First-principles data

When RbMgCl3 (Pm-3m) is calculated with r2SCAN meta-GGA, the density is 2.86 g/cm³, the energy above competing phases is 5 meV/atom and the cohesive energy is 3.50 eV/atom. Measurements on RbMgCl3 (6H, P63/mmc) find a density of 2.77 g/cm³ (single crystal).
When PdTaVS6 (Cm, #8) is calculated with r2SCAN+rVV10, the density is 5.27 g/cm³, the energy above competing phases is 50 meV/atom, the cohesive energy is 4.87 eV/atom and the states at Fermi level is 0.13 per eV per atom.
When BaLa3Ga5Al (Amm2, #38) is calculated with r2SCAN meta-GGA, the density is 5.62 g/cm³, the energy above competing phases is 54 meV/atom, the cohesive energy is 3.81 eV/atom and the states at Fermi level is 0.52 per eV per atom.
We ran r2SCAN meta-GGA on Sm2PaPO4 (R-3m) and found that its density is 8.05 g/cm³ and its energy above competing phases is 40 meV/atom.
We ran r2SCAN meta-GGA on YTiO3Br (C2/m, #12) and found that its density is 4.66 g/cm³, its energy above competing phases is -6 meV/atom and its cohesive energy is 6.38 eV/atom.
We ran r2SCAN+rVV10 on MgBeSe2 (Pna2_1, #33) and found that its density is 3.75 g/cm³, its energy above competing phases is 48 meV/atom and its cohesive energy is 3.94 eV/atom.
We ran r2SCAN meta-GGA on Pb2LaF7 (Cm) and found that its density is 7.26 g/cm³ and its energy above competing phases is 8 meV/atom.
When LuMg2 (I4/mmm, #139) is calculated with r2SCAN meta-GGA, the density is 5.03 g/cm³, the energy above competing phases is 25 meV/atom, the cohesive energy is 2.61 eV/atom and the states at Fermi level is 0.61 per eV per atom.